With r2SCAN+rVV10//rev-vdW-DF2, we obtain for the dissociation of adsorbed Al(C2H5)3 into adsorbed Al(C2H5)2 and C2H5 on the Al-terminated RuAl(100) surface (remark: this method puts whole depositions too far uphill) a reaction energy relative to isolated adsorbed species, without coadsorbate interactions of 0.48 eV.
With optB88-vdW//r2SCAN+rVV10, we obtain for the reaction OH* + iPrOH → OiPr* + H2O (iPrOH = isopropanol) on amorphous HfO2 surface bearing 6.7 OH groups per nm² (supercell area of 1.19 nm²) (remark: not checked against measurements; one patch of a glass that a learned potential made) a reaction energy with the products still adsorbed, referenced to the separated reactants of -1.08 eV, an energy of the separated products relative to the separated reactants of -0.12 eV and a product desorption energy of 0.96 eV.
With r2SCAN+rVV10//rev-vdW-DF2, we obtain for the decomposition of surface-bound IrO3 to surface-bound IrO2 and oxygen adatom on Ir(111) (remark: this method puts whole depositions too far uphill) a reaction energy relative to isolated adsorbed species, without coadsorbate interactions of -0.96 eV.
With HSE06-D3(BJ)//r2SCAN+rVV10, we obtain for the etch step (*Si)2SiF2 + H(g) → (*Si)SiHF2 + *Si• (H• breaking the Si-Si back bond; once the site has reacted with 1 F2) on mono-F-terminated Si(111), one F per top-layer Si (cell area 1.15 nm²) (remark: not checked against measurements; an adsorbed atom starts beneath the surface) a reaction energy relative to the separated reactants of -1.47 eV.
With r2SCAN+rVV10//rev-vdW-DF2, we obtain for the reaction W(N(CH3)2)* → W(CH3NCH2)* + H* on Si-terminated tetragonal WSi2(112) (remark: this method puts whole depositions too far uphill) a reaction energy relative to isolated adsorbed species, without coadsorbate interactions of -0.19 eV.
Calculations on the etch step *CoI + *I → CoI2(g) (the Co is an adatom, and takes I from the terrace) on Co(0001) at a terrace loading of 1.2 I/nm² (cell area 0.84 nm²) with rev-vdW-DF2//r2SCAN+rVV10 (remark: not checked against measurements) yield a ΔEr for forming the adsorbed products, before they desorb of 0.04 eV and a ΔEr to the lowest-energy adsorbed product found of -0.12 eV.
Calculations on the reaction Mg-O + HF → Mg-F + H-O of one molecule with one Mg-O bond in MgSiO3 in non-crystalline form (site: one bond selected for low TS energy, length: 2.03 Å, attacked Mg neighbours: 5 O, leaving O neighbours: 1 Si + 2 Mg, angles to the bond at O: 132°, 134°) with PBE0-D3(BJ) on r2SCAN+rVV10 geometries (remark: the same calculation in r2SCAN+rVV10 missed its lab check on reaction energies; a learned potential made the glass; other bonds change too; the search is unsure in glasses with a metal; the molecule falls apart with no barrier; the attacked bond doesn't fully break) yield an energy of the product minus that of the free molecule plus the empty glass of -1.31 eV.
Calculations on bond scission in SiI2CH3* yielding SiICH3* + I* on Si-terminated TiSi(210) (axes chosen so that b < c < a) with RPBE//rev-vdW-DF2 (remark: not checked against measurements) yield a reaction energy relative to isolated adsorbed species, without coadsorbate interactions of 0.01 eV.
With r2SCAN+rVV10//rev-vdW-DF2, we obtain for the conversion of adsorbed (CH3)3CNH2 and adsorbed oxygen into adsorbed CH3C(CH2)(CH3)NH2 and adsorbed OH on W(110) (remark: not checked against measurements) a reaction energy relative to isolated adsorbed species, without coadsorbate interactions of 0.57 eV.
Calculations on the reaction Rh(CH3C(O)CHC(CH2)O)(acac)2* → Rh(acac)2* + CH3C(O)CHC(CH2)O* on Rh(111) precovered with 15.9 Si per nm² (1.57 nm² cell, acac: acetylacetonate) with r2SCAN+rVV10//rev-vdW-DF2 (remark: this method puts whole depositions too far uphill; the slab's lower magnetic state isn't used) yield a reaction energy relative to isolated adsorbed species, without coadsorbate interactions of -2.60 eV.
Calculations on the reaction cyclo[C(CHCH3)CHCHCHCHCH]* → cyclo[C(CHCH2)CHCHCHCHCH]* + H* on Mo(111) with RPBE//rev-vdW-DF2 (remark: not checked against measurements) yield a reaction energy relative to isolated adsorbed species, without coadsorbate interactions of -0.13 eV.
With r2SCAN+rVV10//rev-vdW-DF2, we obtain for the reaction Ir(C2H4)2(Cp)* + H* → Ir(C2H4)2* + CpH* on Al/Ir-terminated IrAl(110) (remark: this method puts whole depositions too far uphill) a reaction energy relative to isolated adsorbed species, without coadsorbate interactions of -2.41 eV.
Calculations on the reaction O-Zr(C5H5)(NMe2)2* → O-Zr(C5H5)(NMeCH2)* + HNMe2 (hydrogen transfer between ligands; following O-H* + ZrCp(NMe2)3 → O-Zr(C5H5)(NMe2)2* + HNMe2; the grafted Zr is bonded to one O of the surface) on α-cristobalite SiO2(101) with 4.9 single silanols per nm² (1.63 nm² cell) with RPBE//r2SCAN+rVV10 (remark: not checked against measurements) yield a reaction energy, final state = products on the surface before desorption of 0.71 eV.
Calculations on the etch step (*N)SiF3 + PF5(g) → *N(PF4) + SiF4(g) (PF5 breaking the last Si-N back bond; once the site has reacted with 2 HF; the site also has a dative bond) on (0001) surface of β-Si3N4 with 6.0 NH2 nm⁻² and 6.0 NH nm⁻² (cell area 1.50 nm²) with r2SCAN+rVV10 (remark: not checked against measurements; other bonds change too; the by-product is still bonded; the reference surface relaxed to a lower form) yield a ΔE from separated reactants to adsorbed products, prior to desorption of -0.12 eV and a desorption energy (E_des) of the gas-phase product of 0.02 eV.
With r2SCAN+rVV10, we obtain for the reaction [C11H19O2]* + Ru(tmm)(CO)3 → [C11H19O2]Ru(tmm)(CO)2* + CO (Ru(tmm)(CO)3 = tricarbonyl(trimethylenemethane)ruthenium) at a full inhibitor layer of 2,2,6,6-tetramethyl-3,5-heptanedione (enol) (bound by Hthd → C11H19O2* + ½ H2; 1.3 per nm²) on clean copper (111) surface (supercell area of 1.48 nm²) (remark: not checked against measurements) a reaction energy with the products still adsorbed, referenced to the separated reactants of 0.36 eV and an energy of the separated products relative to the separated reactants of 0.88 eV.
With rev-vdW-DF2//r2SCAN+rVV10, we obtain for the reaction [C8H17S]* + MoCl5 → Cl* + [C8H17S]MoCl4 at a full inhibitor layer of 1-octanethiol (bound by OctSH + OH* → C8H17S* + H2O; 4.5 per nm²), less one molecule per cell, on amorphous Al2O3 surface bearing 7.2 OH groups per nm² (supercell area of 1.11 nm²) (remark: not checked against measurements; one patch of a glass that a learned potential made; the slab has a lower form) an energy of the separated products relative to the separated reactants of -0.18 eV.
Calculations on the reaction C5H9O2* → C5H9O* + O* at a full inhibitor layer of pivalic acid (bound by tBuCOOH → C5H9O2* + ½ H2; 3.8 per nm²) on clean ruthenium (0001) surface (supercell area of 1.57 nm²) with r2SCAN+rVV10 (remark: this method missed its lab check on layers' densities and losses; the products may lie far above their lowest places) yield a reaction energy ΔE, products in the adsorbed state of 0.44 eV.
With optB88-vdW//rev-vdW-DF2, we obtain for SiI3OC(CH3)(CHC(CH3)(O))* → acac* + SiI3* on the Ru/Si-terminated (110) surface of CsCl-type RuSi (acac: acetylacetonate) (remark: not checked against measurements; a lower, chelated state may have been missed) a reaction energy relative to isolated adsorbed species, without coadsorbate interactions of -1.06 eV.
Calculations on the reaction N2* → 2 N* on Ni/Si-terminated NiSi(010) (axes b < a < c) with optB88-vdW//rev-vdW-DF2 (remark: not checked against measurements) yield a reaction energy relative to isolated adsorbed species, without coadsorbate interactions of -1.78 eV.
With r2SCAN+rVV10//rev-vdW-DF2, we obtain for SiI3CH2CHCH2(ads) → SiI2CH2CHCH2(ads) + I(ads) on Si-terminated CoSi2(111) (remark: not checked against measurements) a reaction energy relative to isolated adsorbed species, without coadsorbate interactions of -1.75 eV.
With r2SCAN+rVV10//rev-vdW-DF2, we obtain for the reaction Ta((CH3)3CNH)(NH2)* → Ta((CH3)3CN)(NH2)* + H* on N-terminated ε-TaN(10-11) (remark: this method puts whole depositions too far uphill) a reaction energy relative to isolated adsorbed species, without coadsorbate interactions of -1.21 eV.
Calculations on SiHCH3(ads) → SiCH3(ads) + H(ads) on Si-terminated Mo3Si(110) with RPBE//rev-vdW-DF2 (remark: not checked against measurements) yield a reaction energy relative to isolated adsorbed species, without coadsorbate interactions of 0.30 eV.
With optB88-vdW//rev-vdW-DF2, we obtain for the reaction TiCpCl2* → TiCpCl* + Cl* on Si-terminated C54-TiSi2(111) (remark: this method puts whole depositions too far uphill) a reaction energy relative to isolated adsorbed species, without coadsorbate interactions of 0.04 eV.
With optB88-vdW//rev-vdW-DF2, we obtain for the dissociation of adsorbed CHNH2 into adsorbed NH2 and CH on the Al-terminated Al3Ti(110) surface (remark: not checked against measurements) a reaction energy relative to isolated adsorbed species, without coadsorbate interactions of -1.28 eV.
With RPBE//rev-vdW-DF2, we obtain for the reaction Al(CH3CH(CH2)CH3)2(N(CH3)2)* → Al(CH3CH(CH2)CH3)(N(CH3)2)* + CH3CH(CH2)CH3* on Al-terminated γ-TiAl(110) (remark: this method puts whole depositions too far uphill) a reaction energy relative to isolated adsorbed species, without coadsorbate interactions of -0.56 eV.
With optB88-vdW//rev-vdW-DF2, we obtain for CH3NH* → CH2NH* + H* on Al/Rh-terminated RhAl(110) (remark: not checked against measurements) a reaction energy relative to isolated adsorbed species, without coadsorbate interactions of 0.24 eV.
Calculations on H loss from adsorbed Mo(NH3)F5 to give Mo(NH2)F5* and H* on β-Mo2N(001) with Mo/N termination with r2SCAN+rVV10//rev-vdW-DF2 (remark: this method puts whole depositions too far uphill; may include the slab's own magnetism) yield a reaction energy relative to isolated adsorbed species, without coadsorbate interactions of -0.23 eV.
With ωB97M-V//r2SCAN+rVV10, we obtain for the reaction O-H* + O-SiH2(NEt2)* → (O)2SiH2* + HNEt2 (later ligand exchange; following O-H* + SiH2(NEt2)2 → O-SiH2(NEt2)* + HNEt2; the grafted Si is bonded to one O of the surface) on amorphous InGaZnO4 with 6.9 OH per nm² (1.16 nm² cell) (remark: not checked against measurements; one patch of a glass that a learned potential made) a reaction energy to the separated products at the best site found of 0.20 eV.
Calculations on the reaction N-H* + HfCp(NMe2)3 → N-Hf(NMe2)3* + CpH (HfCp(NMe2)3 = (cyclopentadienyl)tris(dimethylamido)hafnium) on AlN(0001), with NH2 on three in four of the top Al atoms and NH3 on the rest (1.00 nm² cell) with r2SCAN+rVV10 (remark: not checked against measurements; other bonds change too; the gaseous product is hardly bound there; the polar slab has an unscreened field) yield a reaction energy with the products still adsorbed, referenced to the separated reactants of 0.74 eV.
With r2SCAN+rVV10, we obtain for the reaction Si-OH + NH3 → Si-NH2 + H2O of one molecule with one Si-OH bond in amorphous SiO2 with one OH group to six Si (modelled as Si36O75H6) (at one 1.61 Å bond picked as typical, with the attacked Si bonded to 4 O, and the leaving O to 1 H and 1 Si at an angle of 119° to the bond) (remark: this method missed its lab check on reaction energies; the glass is a bond-switching model) an energy change on reaction (starting from the free gas and the empty glass, by-product lost to the gas phase, negative if energetically favoured) of 0.45 eV.
Calculations on SiCl2F(ads) → SiCl2(ads) + F(ads) on Si-terminated NiSi2(111) with rev-vdW-DF2 (remark: not checked against measurements) yield a reaction energy relative to isolated adsorbed species, without coadsorbate interactions of 0.18 eV.
With optB88-vdW//rev-vdW-DF2, we obtain for Al(CH3CH(CH2)CH3)2(Cp)* → Al(CH3CH(CH2)CH3)2* + (Cp)* on the Al/Ni-terminated NiAl(110) surface (remark: this method puts whole depositions too far uphill) a reaction energy relative to isolated adsorbed species, without coadsorbate interactions of -0.54 eV.